Computed values

rutile SnO2, niobium substituting for tin adjacent to gallium substituting for tin, charge +1, spin 1/2, about Cs symmetry, nucleus: Sn with 6 O at 2.02 to 2.21 Å, 2.21 Å from the atom with the most spin, mean of 2 alike by PBEsol on HSE06 geometries (remark: the isotropic part lacks core polarization) => isotropic ¹¹⁹Sn hyperfine coupling a 132 MHz, axial ¹¹⁹Sn hyperfine coupling b (A∥ = a + 2b) 3.52 MHz